DFT results

1. PtBa2H6 [Cmce, #64]: DFT-r2SCAN heat of formation -0.67 eV atom⁻¹